Computed values

Task: estimate the PBEsol ΔSCF on r2SCAN geometries result for the (V_Se–O_Se) defect complex in 2H-WSe2 (P6_3/mmc, No. 194) (2H polytype, at the measured lattice, charge 0, atom: O with 3 W at 2.05 Å, part of the defect) (remark: such values missed their lab check).
Answer: O 1s core-level binding energy shift relative to substitutional O on the Se site in charge state 0 -0.01 eV

Q: What does LDA give for ferroelectric Pca21-phase Hf0.25Zr0.75O2 with uncompensated V_O (6.25% of O sites) (unstressed, disorder represented by a single Zr24Hf8O60 quasirandom cell) (remark: not checked against measurements)?
A: The Hill-averaged bulk modulus is 205 GPa and the Hill-averaged shear modulus is 103 GPa.

Task: estimate the a collision-limit estimate on ωB97M(2)//PBE0-D3(BJ) result for the gas-phase reaction GeH2(NCMe) → GeH2 + MeCN (NCMe: acetonitrile) (remark: not checked against measurements).
Answer: log10 of an upper bound on the high-pressure rate constant in s⁻¹ at 200 °C 8.8, log10 of an upper bound on the high-pressure rate constant in s⁻¹ at 300 °C 10.0 and log10 of an upper bound on the high-pressure rate constant in s⁻¹ at 400 °C 10.9

Task: estimate the ωB97M-V/SMD//B3LYP-D4 result for H3PO4-induced Zr–N bond rupture in the oxidized zirconium nitride surface model Zr(OH)3-NHZr(OH)3 under aqueous conditions (3 additional explicit waters, etchant concentration 1 mol/L, via initial coordination of the entering group to the metal) (remark: this method missed its lab check; no saddle was found, so a constrained structure stands in for it; includes the metal's uptake of water; the metal may hold too few waters; forms with a further bridge, which can be much lower, were left out).
Answer: electronic energy of TS2 (Zr-N bond cleavage) relative to the separated reactants -204.8 kJ mol⁻¹

Q: What does r2SCAN give for a Zn atom (bonded to 4 O; 3.84 Å from the defect) at an O vacancy (charge 0; the missing O was bonded to 2 In and 2 Zn; nearest metals Zn at 1.7 Å, Zn at 1.8 Å, In at 2.4 Å, In at 2.7 Å and Zn at 2.7 Å) in amorphous In-Ga-Zn-O (In:Ga:Zn = 5:1:3) (remark: not checked against measurements; a learned potential made the glass; with the core hole its sign may differ)?
A: The Zn 1s BE shift (initial state only) vs. mean Zn BE of the defect-free film is 0.07 eV and the initial-state zinc 1s core-electron binding energy minus that of the same atom without the defect is 0.08 eV.

Task: estimate the ωB97M-V//r2SCAN+rVV10 result for the reaction Zn(acac)* + F* → Zn vacancy + ZnF(acac)(g) at a top Zn atom (originally bonded to 4 F and 1 O) on fluorinated wurtzite ZnO(10-10) with 11.9 F/nm² (1.34 nm^2 surface supercell) (remark: not checked against measurements; the surface is metastable, as it has a lower form).
Answer: energy cost of releasing the etch product from the surface into the gas phase 2.94 eV

Task: estimate the ωB97M-V//ωB97X-D3(BJ) result for the gas-phase dissociative ionization e⁻ + BH(OtBu) → B(OtBu) + H⁺ + 2 e⁻ (remark: not checked against measurements).
Answer: 0 K thermochemical threshold energy 15.63 eV

Q: What does r2SCAN molecular dynamics give for one impact of a neutral 6.8 eV Xe atom on pristine Pt(111) (incident at 30° from the normal, on a line that passes 0.53 Å from Pt at the top and 0.58 Å from Pt 2.3 Å below the top, slab at 0 K, depths below the host's highest atom, negative above it) (remark: one trajectory, not a mean)?
A: The E_kin,slab(t = 130.2 fs) is 3.25 eV, the E_kin,slab(t = 172.2 fs) is 2.52 eV, the E_kin,slab(t = 208.2 fs) is 1.75 eV, the E_kin,slab(t = 244.2 fs) is 1.56 eV, the E_kin,slab(t = 280.2 fs) is 1.64 eV and the E_kin,slab(t = 322.2 fs) is 1.94 eV.

Task: estimate the PBE0-D3(BJ) on r2SCAN+rVV10 geometries result for the reaction P-O + H2 → P-H + H-O of one molecule with one P-O bond in phosphorus-doped oxide (PSG) with 1 P per 8 Si (Si32P4O74 cell) (lowest located in a site search for this bond type) (remark: barely checked against measurements; the glass is a bond-switching model; probably about 0.2 eV too low, to judge by coupled cluster on molecules; a higher saddle may lie on the way; the H passes by way of another atom).
Answer: energy of the transition state with respect to the separated reactants (free molecule and glass) 2.03 eV

Task: estimate the scalar-relativistic r2SCAN result for an isolated pair of neutral Te and Bi atoms (lowest electronic state found, head-on collision, by centre-of-mass energy) (remark: not checked against measurements).
Answer: r_min at 300 eV 1.056 angstrom, r_min at 1000 eV 0.791 angstrom and r_min at 3000 eV 0.579 angstrom

Q: What does rev-vdW-DF2 give for the reaction AlCl* → Al* + Cl* on Al/Ni-terminated NiAl(110) (remark: this method puts whole depositions too far uphill)?
A: The surface reaction energy ΔE, each adsorbate in its own cell is 1.08 eV.

Task: estimate the r2SCAN+rVV10 result for the reaction Ti(acac)* + F* + Sn(acac)2(g) → Ti(acac)2* + SnF(acac)(g) at a top Ti atom (originally bonded to 4 O and 2 F) on fluorinated anatase TiO2(101) at an F density of 10.3 per nm² (1.16 nm^2 surface supercell) (remark: not checked against measurements; crowded by its periodic images).
Answer: energy of reaction for ligand uptake 0.03 eV